When an ordered monolayer of the amine C4H11N (R-NH2 → RNH2*, R = butyl) on uncoated beta-Ga2O3(010) (1.46 molecules per nm², 1 per cell) is calculated with BEEF-vdW on rev-vdW-DF2 geometries (remark: this kind of calculation missed its lab check; such changes were mostly too negative), the change in work function on coating (the step in the vacuum level, with no band bending) is -1.15 eV.